{"compound": "TiNbCN", "space_group": "I41md", "system": "Ta substituting for Nb, 1 in 8", "method": "HSE", "substitution energy E_sub [eV]": -0.11}